With r²SCAN+SOC, we obtain for SnHf₂ (I4/mmm) (+3% (001) biaxial strain) a Fermi velocity averaged over the Fermi surface of 3.390 10⁵ m/s, an energy relative to the unstrained structure of 25.51 meV per atom and a half-trace of the in-plane stress tensor (compression negative) of 6.096 GPa. Calculations on ZnBi2 (P-3m1) (+5.4% shear strain between [1-100] and [0001]) with TPSS yield a Fermi velocity averaged over the Fermi surface of 7.316 10⁵ m/s.